{"compound": "UCo2", "space_group": "Fd-3m", "method": "r2SCAN meta-GGA", "density [g/cm3]": 14.50, "energy relative to competing phases [meV per atom]": 10, "E_coh [eV per atom]": 5.06, "density of states at the Fermi level [per eV per atom]": 0.85, "experiment": "density 13.83 g/cm³ (C15)"}
{"compound": "EuPS3", "space_group": "P21/c", "method": "DFT (PBE)", "largest atomic magnetic moment [Bohr magnetons]": 6.82, "saturation magnetisation μ_0M_s [T]": 0.69, "E(lowest non-FM order) − E(FM) [meV per magnetic atom]": 1}
{"compound": "Sc6Ru2Al", "space_group": "Immm", "method": "r2SCAN meta-GGA", "formation energy [eV per atom]": -0.42}
{"compound": "Cu2ZnTcO6", "space_group": "Cmmm", "method": "r2SCAN meta-GGA", "atomic volume [Å³/atom]": 10.4}
{"compound": "TcZnGe", "space_group": "P4/nmm", "method": "the learned potential PET-MAD, at its own relaxed structure and not DFT's", "volume V after geometry optimisation with a machine-learned force field [Å³/atom]": 15.62, "MLIP formation energy (MLIP-relaxed structures) [eV per atom]": 0.017, "ΔE_MLIP vs. competing phases (all phases MLIP-relaxed) [meV per atom]": 203}
{"compound": "K2NiPdF6", "space_group": "Fm-3m", "method": "r2SCAN+U", "computed direct gap E_g^dir [eV]": 2.36}
{"compound": "Li3Te", "space_group": "Fm-3m", "method": "DFT (PBE)", "atomic volume [Å³/atom]": 20.0}
{"compound": "NaLuHf2O6", "space_group": "Pmn21", "method": "G0W0 with spin-orbit coupling", "computed band gap [eV]": 7.00}
{"compound": "SeSCl2", "space_group": "R3", "method": "r2SCAN+D4", "net magnetic moment μ [μB per atom]": 0.00}
{"compound": "U3N4S", "space_group": "R-3m", "method": "r2SCAN meta-GGA", "net magnetic moment μ [μB per atom]": 0.50}
{"compound": "CrPSe3", "space_group": "R-3", "method": "r2SCAN+rVV10", "density [g/cm3]": 4.87, "energy relative to competing phases [meV per atom]": 70, "E_coh [eV per atom]": 3.48, "density of states at the Fermi level [per eV per atom]": 0.30}
{"compound": "Th2Co2I", "space_group": "P63/mmc", "system": "no spin", "method": "r2SCAN+rVV10", "atomic volume [Å³/atom]": 24.3}
{"compound": "lead bromide chloride (PbBrCl)", "space_group": "Pnma", "method": "G0W0 with spin-orbit coupling", "computed band gap [eV]": 4.36}
{"compound": "NaGd2CrS5", "space_group": "Cmcm", "method": "DFT (PBE)", "computed band gap [eV]": 0.63}
{"compound": "CdAlGeN3", "space_group": "Cc", "method": "r2SCAN meta-GGA", "computed band gap [eV]": 2.06}
{"compound": "TaOCl2", "space_group": "C2/m", "method": "r2SCAN+rVV10", "formation energy [eV per atom]": -2.16, "experiment": "TaOCl2 (phase not stated): formation enthalpy -188 kcal/mol (298 K)"}
{"compound": "Gd7Lu2O3N7", "space_group": "R3m", "method": "r2SCAN meta-GGA", "remark": "the magnetic order is undecided", "largest atomic magnetic moment [Bohr magnetons]": 6.91, "saturation magnetisation μ_0M_s [T]": 2.04, "E(lowest non-FM order) − E(FM) [meV per magnetic atom]": 0.0}
{"compound": "Y2Mg4Ga2Si", "space_group": "Pmc21", "method": "r2SCAN meta-GGA", "net magnetic moment μ [μB per atom]": 0.00}
{"compound": "HfZrTi4", "space_group": "P3m1", "method": "r2SCAN meta-GGA", "atomic volume [Å³/atom]": 19.1}
{"compound": "potassium tetraselenotungstate (K2WSe4)", "space_group": "Fd-3m", "method": "r2SCAN meta-GGA", "atomic volume [Å³/atom]": 80.8}
{"compound": "Sc2InCl4F3", "space_group": "P2/m", "method": "r2SCAN+rVV10", "net magnetic moment μ [μB per atom]": 0.00}
{"compound": "ordered Mg0.5Hg0.5SeO3", "space_group": "P21/c", "method": "HSE06 hybrid DFT", "computed band gap [eV]": 4.49}
{"compound": "bismuth zinc titanate (Bi2ZnTiO6)", "space_group": "Pmm2", "method": "HSE06+D3", "net magnetic moment μ [μB per atom]": 0.00}
{"compound": "Ce2Mo2C3", "space_group": "C2/m", "method": "DFT (PBE)", "formation energy [eV per atom]": -0.29}